{"formula": "(001)-oriented CaPdO2 surface", "sg": "P4/mmm", "xc": "r2SCAN+rVV10", "work function [eV]": 2.33}
{"formula": "(114)-oriented Y2Ge5 surface", "sg": "Pmmn", "xc": "r²SCAN", "work function [eV]": 3.72}
{"formula": "(211)-oriented Cr2RhO6 surface", "sg": "P42/mnm", "xc": "r²SCAN", "work function [eV]": 6.12}
{"formula": "(210)-oriented MnFe5Al2 surface", "sg": "P-4m2", "xc": "r²SCAN", "work function [eV]": 4.20}
{"formula": "(100)-oriented Pt2CuB surface", "sg": "Pnma", "xc": "r²SCAN", "work function [eV]": 5.23}
{"formula": "Pd5Pb3", "sg": "C2/c", "case": "(110) surface", "xc": "r²SCAN", "work function [eV]": 4.24}
{"formula": "(120)-oriented CaY4Cu4Zn surface", "sg": "P4/m", "xc": "r²SCAN", "work function [eV]": 3.25}
{"formula": "(20-21)-oriented MnGe surface", "sg": "P63/mmc", "xc": "r²SCAN", "work function [eV]": 4.44}
{"formula": "(101)-oriented KAu3Ga4 surface", "sg": "P4/mmm", "xc": "r²SCAN", "work function [eV]": 3.30}
{"formula": "(001)-oriented PdZrTe surface", "sg": "P4/nmm", "xc": "PBEsol", "work function [eV]": 4.66}
{"formula": "(111)-oriented RbPtGa6 surface", "sg": "P4/mmm", "xc": "r²SCAN", "work function [eV]": 3.05}
{"formula": "(01-11)-oriented NaNb3N4 surface", "sg": "P-3m1", "xc": "r²SCAN", "work function [eV]": 3.14}